Simulation summary

GAM gives L10 TiIr (remark: without LO-TO splitting) a highest phonon wavenumber at q = 0 (without LO–TO splitting) of 238 1/cm.
PET-OMat-S (machine-learned potential) predicts that YCo4Ga in F-43m (-3% uniaxial strain along [001]) has a volume per atom of 13.7 Å³ per atom.
PBEsol gives trigonal Ba$_{2}$Ca$_{2}$O$_{2}$SeTe in P3m1 a volume per atom of 28.2 Å³ per atom.
PBEsol gives BeHgZnS3 in Imm2 a volume per atom of 19.2 Å³ per atom.
PBEsol gives Cd3Hg3Se2Te4 in C222 an E$_{f}$ of -0.29 eV atom⁻¹.
vdW-DF-cx predicts that InMgF3 in Pm-3m has an elastic constant C$_{44}$ of 40.41 GPa, a ν$_{VRH}$ of 0.278, a polycrystalline longitudinal sound velocity of 5.253 km/s, a shear sound speed (polycrystalline) of 2.911 km/s and a Debye characteristic temperature from elastic data of 402.4 K.
WC gives hexagonal Mn-Cu-Ga compound MnCuGa in P6$_{3}$/mmc a magnetic moment of 0.94 μ_B/atom.
r²SCAN predicts that Sc2InGaN4 in R3m (+2.4% uniaxial strain along [0001], other dimensions held) has a computed E$_{gap}$ of 1.27 eV.
r²SCAN gives Mg3Hg2Te5 in R3m (at 4 GPa) a volume per atom of 31.6 Å³ per atom.
PET-MAD-S 1.6+D3(BJ) (machine-learned potential) predicts that rhombohedral magnesium zinc oxide (Mg$_{3}$ZnO$_{4}$) in R-3m (uniaxially strained by -0.8% along [1-100]) has an E$_{strain}$ of 0.509 meV/atom and a uniaxial stress (tension positive) of -2.341 GPa.
r²SCAN gives monoclinic RuPSe in P2$_{1}$/c an a of 5.936 Å, a lattice parameter b of 5.949 Å, a lattice parameter c of 6.016 Å, a volumetric mass density of 7.116 g/cc, a mean distance to the closest neighbouring atom of 2.393 Å and a β angle of the conventional unit cell of 112.0 deg. In the lab, RuPSe (P21/c) shows a density of 7.14 g/cm³ (arsenopyrite type, 298 K, X-ray density).
PBEsol gives tetragonal MgAg$_{2}$GeS$_{4}$ in P-42m a volume per atom of 21.8 Å³ per atom.